First-principles data

With transition-state theory on rev-vdW-DF2//r2SCAN+rVV10, we obtain for the reaction [C6H5N]H* + ZrCp(NMe2)3 → [C6H5N]Zr(C5H5)(NMe2)2* + HNMe2 (ZrCp(NMe2)3 = (cyclopentadienyl)tris(dimethylamido)zirconium) at a full inhibitor layer of aniline (bound by aniline + OH* → C6H6N* + H2O; 4.2 per nm²) on amorphous HfO2 with 6.7×10¹⁴ OH/cm² (1.19 nm² supercell, gas pressure 10 Pa) (remark: not checked against measurements; from a constrained structure, not a true saddle; one patch of a glass that a learned potential made; with estimated vibrations) a log10 of the rate constant of the reaction from the adsorbed state in s⁻¹ (250 °C) of -25.3.